Simulation summary

compound; system; method; remark; reactant adsorption energy (negative if bound) [eV]; reaction energy ΔE, separated reactants → product [eV]; best-site reaction energy, separated reactants to product (best of the sites found) [eV]
bare monoclinic HfO2(-111); reaction WCl5 → WCl4* + Cl* (dissociative adsorption), 1.31 nm² cell; RPBE//r²SCAN+rVV10; not checked against measurements; -1.45; -1.33; -1.34